Computed values

At the DFT-r2SCAN level, Cu_Co (next to 6 Co, 2 Ge and 3 Si) in Co7Ge3Si [#156] (1-in-21 replacement) shows a unit-cell parameter a of 3.920 Å, a cell length c of 9.961 Å, a mean dopant-site bond length (CN = 11) of 2.502 Å and a relative variation of the volume per atom of 0.325 %. At the PET-MAD-S 1.6 (machine-learned potential) level, Mg3Zn4Cd2Se9 [#8] shows a S-wave velocity of the polycrystalline material of 2.142 km s⁻¹ and a θD from the mean sound velocity of 243.8 K. At the PET-OMat-S (machine-learned potential) level, Zr6NbBi [#38] shows an average volume per atom of 22.6 A^3/atom. At the DFT-r2SCAN level, the (110) chalcopyrite In0.5Ga0.5Sb surface (13.4 Å thick layer) shows an ionisation energy of 4.71 eV. At the HISS level, CaCO3 [P-1] shows a calculated band gap of 7.89 eV. At the DFT-PBEsol level, the (010) surface of CdNiF4 [Cmmm] (10.4 Å film) shows an ionisation energy of 6.17 eV. According to DFT-HSE06, TiSi2 (titanium disilicide) [#15] has an electronic density of states near the Fermi level (within about 0.4 eV) of 0.214 states/eV per atom. At the DFT-PBEsol level, Co substituting for Cu in TiCu2 [Fd-3m] (1 in 16) (remark: doubtful) shows an electronic density of states near the Fermi level (within about 0.4 eV) of 1.113 states/eV per atom, a near-EF spin polarization of 30.70 %, a cell spin magnetic moment of 11.13 μB and a largest single-site spin moment (m_max) of 1.055 μB. According to SevenNet-l3i5 (machine-learned potential), V2CoPd [#123] has a C44 of 59.30 GPa, a Poisson's ratio (Hill) of 0.383, an isotropic aggregate VP of 5.494 km s⁻¹, a S-wave velocity of the polycrystalline material of 2.393 km s⁻¹ and a θD from the mean sound velocity of 343.2 K. According to PBEsol+DMFT, BaIrRhO6 [P312] has a maximum long-time d-shell magnetic moment in the paramagnetic phase of 0.043 μB and a max. d-shell μ_inst of 1.282 μB. According to DFT-r2SCAN, Mo4Ru5Rh3Co4 [#42] (remark: doubtful: it includes the strain energy of another functional's geometry) has a formation energy referenced to the Pmm2 phases of MoRu2Co and MoRh2Co of -0.535 meV per atom. According to BEEF-vdW, the (110) surface of HfPd5In4 [P4/mmm] (4.7 Å film) has an electronic density of states near the Fermi level (within about 0.2 eV) of 0.525 states/eV per atom. At the r2SCAN+D3(BJ) level, InAlTe3 [#36] shows a Voigt–Reuss–Hill shear modulus of 11.20 GPa, a Young's modulus (Voigt–Reuss–Hill average) of 29.54 GPa and a Poisson's ratio (Hill) of 0.318. According to DFT-r2SCAN, a sheet of P2WO8 has a unit-cell parameter a of 5.136 Å and a thickness between the outermost atoms of 6.438 Å. According to DFT-PBEsol, the (001) surface of AuSn [Pnma] (11.1 Å film) has a specific surface energy of 0.71 J m⁻². At the DFT (LDA) level, Li2SnPb3Cl10 [#1] (remark: doubtful: it includes the strain energy of another functional's geometry) shows an enthalpy of formation of -1.47 eV per atom. According to HSE06+D3(BJ), neutral V_Se (site 3 of 4) in TiZr2TaSe8 [#12] (24 atoms/cell) has an electronic density of states near the Fermi level (within about 0.4 eV) of 0.141 states/eV per atom. According to HISS, Fe_Mo (next to 4 S and 2 Se) in Mo3VS4Se4 [#44] (1-in-6 replacement) has an electronic density of states near the Fermi level (within about 0.4 eV) of 0.016 states/eV per atom. According to DFT-r2SCAN, SrHfPd2 [P4/mmm] has an enthalpy of formation of -0.64 eV per atom. At the DFT-r2SCAN level, a (010) film of Au2Zn2Al (about 14 Å thick, orientation given in the ordered crystal's axes, with nickel in place of the outermost gold) (remark: doubtful: the cells may differ in a second way, such as a distortion that only some of them made, so their differences needn't come from the stated change) shows a work function of 4.55 eV. According to MS2, Hf3TaSiC [#39] has an electronic density of states near the Fermi level (within about 0.4 eV) of 0.417 states/eV per atom. At the DFT-r2SCAN level, the (101) surface of CaZr4Zn5 [P4/mmm] (13.2 Å film) shows a mean nearest-neighbour distance of 2.845 Å, a geometric slab thickness excluding atomic radii of 12.57 Å and a smallest interatomic separation of 2.737 Å. At the DFT-HSE06 level, Co_Si in Lu2SiO5 (LSO) [#14] (1-in-4 replacement) shows a calculated energy gap between occupied and unoccupied states of 2.531 eV, a cell spin magnetic moment of 5 μB and a largest single-site spin moment (m_max) of 3.205 μB. At the TASK level, neutral V_As in AuAsO4 [#82] (48 atoms/cell) shows a cell spin magnetic moment of 4.999 μB and a largest single-site spin moment (m_max) of 0.960 μB. According to DFT-r2SCAN, LaNiAgSi2 [P4/nmm] has a unit-cell parameter a of 4.206 Å and a cell length c of 10.04 Å. At the HSE12s level, the (010) PtPd5GeSi2 surface [#38] (16.7 Å thick layer) (remark: doubtful: it includes the strain energy of another functional's geometry) shows a specific surface energy of 1.42 J m⁻². At the DFT-r2SCAN level, the (100) CaRh2GaGe surface [#107] (10.4 Å thick layer) shows a work function of 4.08 eV. At the HSEsol level, Ni2Sn3 [#167] shows an electronic density of states near the Fermi level (within about 0.2 eV) of 0.353 states/eV per atom. At the DFT-HSE06 level, Sr8Ca2B6PN11 [#99] shows an electronic density of states near the Fermi level (within about 0.4 eV) of 0.206 states/eV per atom. At the DFT-r2SCAN level, Ga_Si in Zn3Si3WO12 [#146] (1-in-6 replacement) shows a cell spin magnetic moment of 1 μB and a largest single-site spin moment (m_max) of 0.542 μB. At the DFT (LDA) level, neutral H_i in CaTl2Br4 [#2] (relative to the pure elements, supercell of 35 atoms) (remark: doubtful: it includes the strain energy of another functional's geometry) shows a defect formation enthalpy ΔHf of 2.17 eV. At the PBEsol+DMFT level, the (110) TaRu3Al2 surface [#123] (4.3 Å thick layer) shows a maximum long-time d-shell magnetic moment in the paramagnetic phase of 0.463 μB, a max. d-shell μ_inst of 1.549 μB and a quasi-particle mass in units of the bare band mass of 1.284.